First-principles data

1. tetragonal bismuth scandium oxide (BiScO4) [I4_1md]: HSE06 calculated Eg 1.40 eV
2. triclinic intermetallic NiAg40Au15 [P1]: r²SCAN E_f -0.03 eV/atom
3. YZr4N4 [C2/m], (31-2) surface, slab: large: the study of adsorption in BEEF-vdW (on RPBE's structures) standard deviation of the hydrogen adsorption energy over the BEEF-vdW ensemble 0.15 eV
4. kesterite-type copper zinc silicon selenide: r2SCAN+rVV10 modulus of rigidity 32 GPa, modulus of elasticity 83 GPa